First-principles data

Calculations on wurtzite beryllium telluride (uniaxial strain ∥ [11-20]: +1.5%) with PBE+SOC yield an energy relative to the unstrained cell of 1.939 meV/atom and a uniaxial stress, positive in tension of 1.831 GPa. With SevenNet-l3i5 (machine-learned potential), we obtain for ordered In0.5Al0.5P (R3m, #160) (uniaxial strain ∥ [11-20]: +1.2%) an energy relative to the unstrained cell of 0.988 meV/atom and a uniaxial stress, positive in tension of 1.130 GPa.